| compound | system | theory | remark | result |
|---|---|---|---|---|
| the reaction CH2CH(CH2)O* → CH2CHCH2* + O* on Rh(100) | - | r²SCAN+rVV10//rev-vdW-DF2 | the same calculation in rev-vdW-DF2 missed its lab check | activation barrier from the adsorbed reactant 0.70 eV |
| CH2NH* dissociation into CH2* and NH* on the Co/Si-terminated CoSi2(110) surface | - | RPBE//rev-vdW-DF2 | - | activation barrier from the adsorbed reactant 1.06 eV; energy of the transition state relative to the gas-phase reactant -0.26 eV |
| elementary step TiI4* → TiI3* + I* on Al3Ti(110) (Al termination) with CH3CH(CH2)CH3 pre-adsorbed at 3.6 per nm² | simulation cell of 1.4 nm² in the surface plane | rev-vdW-DF2 | this method missed its lab check on clean surfaces' barriers; it may split as it lands | activation barrier from the adsorbed reactant 0.99 eV |
| reaction chd* → cyclo[CH2CHCHCHCHCH]* + H* on Ru(0001) precovered with 2.0 CH2CHCHCH2 per nm² | 1.02 nm² cell, chd: 1,3-cyclohexadiene | RPBE//rev-vdW-DF2 | the barrier may be too high, as the path starts above the reactants' lowest state | activation barrier from the adsorbed reactant 0.39 eV; energy of the transition state less that on the clean surface, both relative to the gas 1.00 eV |
| CH3OH* → CH2OH* + H* on Ir(111) at a MeCp precoverage of 1.9 nm⁻² | simulation cell of 1.61 nm² in the surface plane | optB88-vdW//rev-vdW-DF2 | the same calculation in rev-vdW-DF2 missed its lab check on clean surfaces' barriers | activation barrier from the adsorbed reactant 0.88 eV; reverse activation barrier from the separately adsorbed products 0.92 eV |
| (CH3)2NNH2(ads) → N(CH3)2(ads) + NH2(ads) on Cl-covered Mo(110), initial Cl coverage 8.0 atoms nm⁻² | simulation cell of 1.12 nm² in the surface plane | optB88-vdW//rev-vdW-DF2 | the same calculation in rev-vdW-DF2 missed its lab check on clean surfaces' barriers; the layer rearranges into a higher form than its reference, and a lower one may exist; the barrier may be too high, as the path starts above the reactants' lowest state | activation barrier from the adsorbed reactant 0.88 eV |
| AlH3I* → AlH2I* + H* step on the (001) face of Al/Cu-terminated η2-CuAl, indexed with b < c < a | - | r²SCAN+rVV10//rev-vdW-DF2 | the same calculation in rev-vdW-DF2 missed its lab check | activation barrier from the adsorbed reactant 0.59 eV |
| reaction Mo(cyclo[CCHCHCHCH])* → Mo* + cyclo[CCHCHCHCH]* on Mo/Si-terminated tetragonal MoSi2(110) | - | r²SCAN+rVV10//rev-vdW-DF2 | the same calculation in rev-vdW-DF2 missed its lab check; DFT didn't follow the whole path | activation barrier from the adsorbed reactant 2.16 eV |
| reaction Hf(CpH)(NH2)Cl2* → Hf(CpH)Cl2* + NH2* on Hf/N-terminated HfN(100) | - | r²SCAN+rVV10//rev-vdW-DF2 | the same calculation in rev-vdW-DF2 missed its lab check | activation barrier from the adsorbed reactant 0.81 eV |
| H–I bond cleavage in adsorbed HI, leaving H* and I*, on Ti5Si3(0001) with mixed Si/Ti termination | - | optB88-vdW//rev-vdW-DF2 | the same calculation in rev-vdW-DF2 missed its lab check; the program warned about an electronic state; the saddle is mainly another motion than the bond's breaking | activation barrier from the adsorbed reactant 0.04 eV; energy of the transition state relative to the gas-phase reactant -0.79 eV |
| reaction Si2H6* → 2 SiH3* on Ni-terminated δ-Ni2Si(100) (axes b < a < c) precovered with 5.7 Cl per nm² | simulation cell of 1.05 nm² in the surface plane | rev-vdW-DF2 | this method missed its lab check on clean surfaces' barriers; the layer rearranges into a higher form than its reference, and a lower one may exist; it may split as it lands; a lower path, on which other bonds change too, may exist | activation barrier from the adsorbed reactant 1.01 eV |
| reaction AlH(CH3)2* → Al(CH3)2* + H* on Al-terminated γ-TiAl(110) precovered with 4.4 N(CH3)2 per nm² | simulation cell of 1.37 nm² in the surface plane | rev-vdW-DF2 | this method missed its lab check on clean surfaces' barriers; the layer rearranges into a higher form than its reference, and a lower one may exist; an adsorbed state may be short-lived | activation barrier from the adsorbed reactant 0.03 eV |
| the reaction SiCl2N(C(CH3)(NCH(CH3)2))(CH(CH3)2)* → SiClN(C(CH3)(NCH(CH3)2))(CH(CH3)2)* + Cl* on Ni/Si-terminated NiSi(010) (axes b < a < c) | - | r²SCAN+rVV10//rev-vdW-DF2 | the same calculation in rev-vdW-DF2 missed its lab check | activation barrier from the adsorbed reactant 0.22 eV |
| reaction MoCp2* → Mo(cyclo[CCHCHCHCH])(Cp)* + H* on Si-terminated Mo5Si3(110) | - | optB88-vdW//rev-vdW-DF2 | the same calculation in rev-vdW-DF2 missed its lab check | activation barrier from the adsorbed reactant 0.29 eV |
| the reaction Si2Cl6* → 2 SiCl3* on Si-terminated NbSi2(10-12) precovered with 5.2 I per nm² | 1.53 nm² cell | optB88-vdW//rev-vdW-DF2 | the same calculation in rev-vdW-DF2 missed its lab check on clean surfaces' barriers; only an estimate, as no saddle converged | activation barrier from the adsorbed reactant 1.76 eV; energy of the transition state relative to the gas-phase reactant 0.98 eV |
| reaction AlH(CH3)2* → Al(CH3)2* + H* on Al/Sc-terminated Al3Sc(111) precovered with 2.5 (MeCp) per nm² | simulation cell of 2.03 nm² in the surface plane | optB88-vdW//rev-vdW-DF2 | the same calculation in rev-vdW-DF2 missed its lab check on clean surfaces' barriers; the surface itself rearranges; the layer rearranges into a higher form than its reference, and a lower one may exist; may include a further rebuilding of the surface | activation barrier from the adsorbed reactant 0.26 eV; reverse activation barrier from the separately adsorbed products 0.37 eV; energy of the transition state relative to the gas-phase reactant -1.01 eV |
| MoO2Br2(ads) → MoO2Br(ads) + Br(ads) on Mo3Si(110) (Si termination, I precoverage 5.9 nm⁻²) | simulation cell of 1.35 nm² in the surface plane | r²SCAN+rVV10//rev-vdW-DF2 | the same calculation in rev-vdW-DF2 missed its lab check on clean surfaces' barriers; the layer rearranges into a higher form than its reference, and a lower one may exist; the barrier may be far too high, as the path may not begin at the reactant's lowest pose; only an estimate, as no saddle converged | activation barrier from the adsorbed reactant 0.48 eV |
| surface reaction CNH(a) → CN(a) + H(a) on the Si termination of HfSi(210) (unit cell axes b < c < a) | - | rev-vdW-DF2 | this method missed its lab check | activation barrier from the adsorbed reactant 1.00 eV |
| the reaction SiH3N(CH3)2* → N(CH3)2* + SiH3* on Si-terminated tetragonal WSi2(112) precovered with 4.8 CH3 per nm² | 1.24 nm² cell | RPBE//rev-vdW-DF2 | the layer rearranges into a higher form than its reference, and a lower one may exist; the reactant is unbound in this method, so this means little | activation barrier from the adsorbed reactant 2.33 eV |
| reaction Al(C2H5)* → Al* + C2H5* on Al-terminated D023-ZrAl3(110) | - | optB88-vdW//rev-vdW-DF2 | the same calculation in rev-vdW-DF2 missed its lab check | activation barrier from the adsorbed reactant 0.79 eV |
| reaction Al(hfac)I* → AlI* + hfac* on Al/Cu-terminated θ-CuAl2(101) | hfac: hexafluoroacetylacetonate | r²SCAN+rVV10//rev-vdW-DF2 | the same calculation in rev-vdW-DF2 missed its lab check; the surface itself rearranges | activation barrier from the adsorbed reactant 1.45 eV |
| splitting of chemisorbed CH2CHNCH2 into adsorbed CH2NCHCH and a hydrogen adatom on Al-terminated Ni2Al3(10-11) | - | rev-vdW-DF2 | this method missed its lab check | activation barrier from the adsorbed reactant 1.30 eV; energy of the transition state relative to the gas-phase reactant -1.94 eV |
| the reaction AlH3Cl* → AlH2Cl* + H* on Al/Ru-terminated RuAl(110) | - | optB88-vdW//rev-vdW-DF2 | the same calculation in rev-vdW-DF2 missed its lab check | activation barrier from the adsorbed reactant 0.03 eV |
| reaction ScCp3* → ScCp2* + (Cp)* on Sc/Si-terminated ScSi(010) (axes c < a < b) | - | RPBE//rev-vdW-DF2 | an adsorbate's ring lies on the surface, and has nearly left its metal; only an estimate, as no saddle converged; the top lies below the separated reactants or products | activation barrier from the adsorbed reactant -0.09 eV |